Pb4Si4Ge3C5 (Imm2)
functional: HSE06
remark: doubtful: it includes the strain energy of another functional's geometry
energy of mixing from PbSiGe2 and PbSiC2 in the Amm2 structure: 66.47 meV/atom